Simulation summary

## diffusion of subsurface O toward the Al/Rh-terminated RhAl(110) surface, O coverage 5.3 nm⁻² (4 per cell), least strongly bound atom, lowest-energy site at depth 2.15–4.3 Å → lowest-energy subsurface site at depth ≤ 2.15 Å, others stay on the surface
r2SCAN+rVV10 + harmonic transition-state theory on rescaled rev-vdW-DF2 geometries and vibrations results
remark: not checked against measurements
decadic logarithm of the 200 °C rate coefficient in s⁻¹: 10.8
decadic logarithm of the 300 °C rate coefficient in s⁻¹: 11.2
decadic logarithm of the 400 °C rate coefficient in s⁻¹: 11.5

## O penetration into Rh(100), 10.4 at./nm² of adsorbed O (6 per simulation cell), surface-to-subsurface migration of the weakest-bound atom between its most stable sites, final depth up to 2.15 Å, others as surface spectators
RPBE + harmonic transition-state theory on rescaled rev-vdW-DF2 geometries and vibrations results
remark: not checked against measurements; the layer reconstructs the surface, and other reconstructions may be lower
decadic logarithm of the 200 °C rate coefficient in s⁻¹: 1.6
decadic logarithm of the 300 °C rate coefficient in s⁻¹: 3.5
decadic logarithm of the 400 °C rate coefficient in s⁻¹: 4.9

## outward C diffusion at RuAl(100) (Al-terminated), carbon at 1.4 atoms per nm², moving from its lowest energy minimum at depths of 2.15 to 4.3 Å to its lowest at depths up to 2.15 Å
r2SCAN+rVV10 + harmonic transition-state theory on rescaled rev-vdW-DF2 geometries and vibrations results
remark: not checked against measurements
decadic logarithm of the 200 °C rate coefficient in s⁻¹: -12.0
decadic logarithm of the 300 °C rate coefficient in s⁻¹: -7.6
decadic logarithm of the 400 °C rate coefficient in s⁻¹: -4.5

## H penetration into Cu(100), 1.7 H/nm², most stable subsurface site at depth ≤ 2.15 Å → most stable site at depth 2.15–4.3 Å, no tunneling correction
RPBE + harmonic transition-state theory on rescaled rev-vdW-DF2 geometries and vibrations results
decadic logarithm of the 200 °C rate coefficient in s⁻¹: 10.0
decadic logarithm of the 300 °C rate coefficient in s⁻¹: 10.5
decadic logarithm of the 400 °C rate coefficient in s⁻¹: 10.9

## inward diffusion of N at the Ru(0001) surface, the most weakly bound atom of an adsorbed layer of 5.2 N atoms/nm² (3 per cell), with the others left on the surface, from its most stable site on the surface to that up to 2.15 Å deep
RPBE + harmonic transition-state theory on rescaled rev-vdW-DF2 geometries and vibrations results
remark: not checked against measurements
decadic logarithm of the 200 °C rate coefficient in s⁻¹: -17.0
decadic logarithm of the 300 °C rate coefficient in s⁻¹: -11.8
decadic logarithm of the 400 °C rate coefficient in s⁻¹: -8.1

## gas-phase reaction cyclo[CH2CH2CH2CH2CH2CH2CH2CH2] → cyclo[CH2CH2CH2CH2CH2CH2CHCH] + H2
transition-state theory on r2SCAN-D4//PBE0-D3(BJ) with Lindemann falloff results
remark: the same calculation in ωB97M-V missed its lab check on main-group rates
base-10 logarithm of the reaction rate constant in s⁻¹ at 300 °C in N₂ at 100 Pa: -28.2

## penetration of atomic fluorine into the silicon-terminated (10-12) surface of TaSi₂, 1.0 F/nm², most stable site at depth ≤ 2.15 Å → most stable site at 2.15–4.3 Å depth
r2SCAN+rVV10 + harmonic transition-state theory on rescaled rev-vdW-DF2 geometries and vibrations results
remark: not checked against measurements; a host atom moved far off its site; the saddle leads to a state with a displaced host atom
decadic logarithm of the 200 °C rate coefficient in s⁻¹: -0.9
decadic logarithm of the 300 °C rate coefficient in s⁻¹: 1.4
decadic logarithm of the 400 °C rate coefficient in s⁻¹: 3.1

## a-Zn₂SiO₄, reaction Zn-O + H2O → Zn-OH + H-O of one molecule with one Zn-O bond, for cleavage of one typical Zn–O bond of length 2.07 Å, Zn center bound to 5 O, departing O bound to 1 Si and 3 Zn, angles at O of 96°, 117° and 121° to the bond
transition-state theory on r2SCAN+rVV10 results
remark: not checked against measurements; a learned potential made the glass; other bonds change too; may be several orders of magnitude too high; the search is unsure in glasses with a metal; rough, as the saddle's unstable mode wasn't resolved; a higher saddle may lie on the way; no tunnelling or back reaction
log10(k/s⁻¹) at 25 °C, with the molecule already next to the bond: 3.1
log₁₀ of the pseudo-first-order rate constant per bond in s⁻¹, in equilibrium with gas at 1 bar and 25 °C: -15.2

## inward diffusion of O at the ferromagnetic Ni(111) surface, 2.1 O atoms/nm², from its most stable site up to 2.15 Å deep to that 2.15 to 4.3 Å deep
rev-vdW-DF2 + harmonic transition-state theory results
decadic logarithm of the 200 °C rate coefficient in s⁻¹: -5.9
decadic logarithm of the 300 °C rate coefficient in s⁻¹: -2.7
decadic logarithm of the 400 °C rate coefficient in s⁻¹: -0.4

## inward diffusion of B at the stepped Mo(321) surface, 1.8 B atoms/nm², from its most stable site up to 2.15 Å deep to that 2.15 to 4.3 Å deep
RPBE + harmonic transition-state theory on rescaled rev-vdW-DF2 geometries and vibrations results
remark: not checked against measurements
decadic logarithm of the 200 °C rate coefficient in s⁻¹: -6.5
decadic logarithm of the 300 °C rate coefficient in s⁻¹: -3.0
decadic logarithm of the 400 °C rate coefficient in s⁻¹: -0.6

## outward migration of hydrogen at Pd(100), θ_H = 1.6 atoms/nm², lowest minimum 2.15–4.3 Å deep → lowest subsurface minimum ≤ 2.15 Å deep, tunneling excluded
BEEF-vdW + harmonic transition-state theory on rescaled rev-vdW-DF2 geometries and vibrations results
decadic logarithm of the 200 °C rate coefficient in s⁻¹: 10.3
decadic logarithm of the 300 °C rate coefficient in s⁻¹: 10.6
decadic logarithm of the 400 °C rate coefficient in s⁻¹: 10.8

## the gas-phase reaction Ni(dmap)2 → NiH(dmap) + CH3N(CH3)CH2C(CH3)O, dmap: 1-dimethylamino-2-propoxide
transition-state theory on ωB97M(2)//ωB97M-V with Lindemann falloff results
remark: the same calculation in ωB97M-V missed its lab check on main-group rates; the saddle lies below the separated products; far from the other functionals; a ground state's spin is unsure; the products need a change of spin
base-10 logarithm of the reaction rate constant in s⁻¹ at 300 °C in N₂ at 100 Pa: -3.2